First-principles data

At the rev-vdW-DF2 level, HfZrSnSe6 (P312) shows an elastic constant C44 of 9.31 GPa and a Poisson's ratio (Hill average) of 0.265.